First-principles data

Task: estimate the DFT (r2SCAN) result for In4P3Sb (No. 25).
Answer: volume 27.9 Å³/atom

Task: estimate the DFT (PBEsol) result for HgS4Te2Zn5 (No. 8) (remark: doubtful).
Answer: hole mass (harmonic mean over directions) 0.263 m_e

Task: estimate the hybrid DFT (HSE06) result for Ba2Cl6RbTl (No. 146) (remark: without LO-TO splitting).
Answer: top optical phonon 207 cm-1

Q: What does DFT (r2SCAN) give for Ti2C (P42/mnm) (on the lattice of Zr2C)?
A: The density of states within about 0.2 eV of the Fermi level is 0.848 states/eV per atom, the Drude plasma energy (mean over directions) is 3.207 eV, the Drude plasma energy (in the basal plane) is 2.872 eV, the Drude plasma energy (along c) is 3.790 eV, the resistivity times mean free path, ρλ (mean over directions) is 13.73 10⁻¹⁶ Ω m² and the resistivity times mean free path, ρλ (in the basal plane) is 17.02 10⁻¹⁶ Ω m².